Calculated properties

Ir(001) on NaF(001) (rock salt structure) by r²SCAN+rVV10 (remark: this method failed a lab check: a work of adhesion's change between two substrates) -> interfacial cleavage energy 0.47 J/m2, effective work of adhesion min(W$_{sep}$, 2γ_metal) 0.47 J/m2, equilibrium wetting angle θ$_{eq}$ 150 °
cubic SiC$_2$N$_4$(111) grown on orthorhombic SrCaSi(001) by r²SCAN+rVV10 -> work of separation (WoS) 1.68 J/m2, shortest nearest-neighbor distance across the interface 2.25 Å, interfacial dipole shift 0.43 eV
P-1 Te3SeO8(001) on P-4m2 InGaP2(100) [zincblende (110)] by r²SCAN+rVV10 -> work of separation (WoS) 0.33 J/m2, shortest nearest-neighbor distance across the interface 1.92 Å, interfacial dipole shift -0.52 eV
cubic BeSe(110) grown on orthorhombic Sr$_2$SnS$_4$(100) by r²SCAN+rVV10 -> work of separation (WoS) 0.48 J/m2, shortest nearest-neighbor distance across the interface 2.08 Å, interfacial dipole shift 1.58 eV
β-Ta$_2$N(10$\bar{1}$0) grown on orthorhombic LaGaO$_3$(110) by r²SCAN+rVV10 (remark: this method failed a lab check: work of separation) -> work of separation (WoS) 2.76 J/m2
tetragonal Hf$_2$Si(101) grown on hexagonal GaN(10$\bar{1}$0) by r²SCAN+rVV10 (remark: this method failed a lab check: work of separation) -> work of separation (WoS) 2.94 J/m2
monoclinic MoO$_2$(010) grown on cubic SrZrO$_3$(100) by r²SCAN+rVV10 (remark: this method failed a lab check: work of separation) -> work of separation (WoS) 1.25 J/m2
hexagonal Hf$_2$S(10$\bar{1}$2) grown on monoclinic ScTaO$_4$(11$\bar{1}$) by r²SCAN+rVV10 (remark: this method failed a lab check: work of separation) -> work of separation (WoS) 2.52 J/m2
rutile RuO$_2$(101) grown on hexagonal CdSe(10$\bar{1}$0) by r²SCAN+rVV10 (remark: this method failed a lab check: work of separation) -> work of separation (WoS) 0.75 J/m2
bcc Nb(110) grown on proustite Ag$_3$AsS$_3$(11$\bar{2}$0) by r²SCAN+rVV10 (remark: this method failed a lab check: work of separation) -> work of separation (WoS) 2.77 J/m2
orthorhombic V$_3$B$_4$(112) grown on trigonal CaMg$_2$Bi$_2$(0001) by r²SCAN+rVV10 (remark: this method failed a lab check: work of separation) -> work of separation (WoS) 1.50 J/m2
In(101) on YF$_3$(111) by r²SCAN+rVV10 (remark: this method failed a lab check: a work of adhesion's change between two substrates) -> interfacial cleavage energy 0.39 J/m2, effective work of adhesion min(W$_{sep}$, 2γ_metal) 0.39 J/m2, equilibrium wetting angle θ$_{eq}$ 105 °
hexagonal SrAg$_5$(11$\bar{2}$1) grown on tetragonal Ta$_5$Si$_3$(101) by r²SCAN+rVV10 -> work of separation (WoS) 2.57 J/m2, shortest nearest-neighbor distance across the interface 2.52 Å, contact potential V$_c$ -0.62 eV
α-MoGe$_2$(001) grown on trigonal Ta$_2$C(0001) by r²SCAN+rVV10 -> work of separation (WoS) 4.19 J/m2, shortest nearest-neighbor distance across the interface 2.46 Å, contact potential V$_c$ -0.76 eV
orthorhombic Rh$_2$O$_3$(010) grown on monoclinic Ca$_3$V$_2$O$_8$(100) by r²SCAN+rVV10 -> work of separation (WoS) 2.15 J/m2, shortest nearest-neighbor distance across the interface 2.05 Å, interfacial dipole shift 0.78 eV
P-4m2 CdZnTe2(112) [zincblende (110)] on Ia-3 Y2O3(110) by r²SCAN+rVV10 -> work of separation (WoS) 0.56 J/m2, shortest nearest-neighbor distance across the interface 1.97 Å, interfacial dipole shift 1.75 eV